Simulation summary

TiSiC2 (P3m1), P3m1 chemical order, 38% hetero-pairs / HSEsol (remark: doubtful: it includes the strain energy of another functional's geometry) / ΔE relative to the P63mc configuration: -4.745 meV/atom
In3PAs2 (P3m1), P3m1 chemical order, 17% hetero-pairs / GGA-PBEsol / ΔE relative to the P63mc configuration: -0.265 meV/atom
WSSe (P-6m2), P-6m2 chemical order, 35% hetero-pairs / DFT-LDA (remark: doubtful: it includes the strain energy of another functional's geometry) / ΔE relative to the P63mc configuration: 5.957 meV/atom
TaSiC2 (P3m1), P3m1 order with 12% unlike pairs / SevenNet-0 (machine-learned potential) / ΔE relative to the P63mc configuration: -44.80 meV/atom
ZrSiC2 (P3m1), P3m1 chemical order, 38% hetero-pairs / GGA-PBEsol (remark: doubtful: it includes the strain energy of another functional's geometry) / ΔE relative to the P63mc configuration: -30.02 meV/atom
GaAl2N3 (P3m1), P3m1 chemical order, 17% hetero-pairs / GGA-PBEsol / ΔE relative to the P63mc configuration: -1.077 meV/atom
MgZn2O3 (P3m1), P3m1 order with 17% unlike pairs / MACE-MPA-0+D3(BJ) (machine-learned potential) / ΔE relative to the P63mc configuration: 0.508 meV/atom
WAsBr (P-3m1) / GGA-PBEsol (remark: doubtful: it includes the strain energy of another functional's geometry) / ΔE relative to the P63mc configuration: 23.38 meV/atom